Simulation summary

Compound, Case, Functional, Remark, Ionisation energy (vertical) [eV], First adiabatic ionization energy [eV], Vertical electron affinity (VEA) [eV], Adiabatic electron affinity (EA_a) [eV], Vertical detachment energy of the anion [eV]
gaseous MoOCl2, name: dichlorooxomolybdenum, PBE0-D3(BJ)//ωB97X-D3(BJ), not checked against measurements, 9.53, 9.20, 1.87, 1.97, 2.06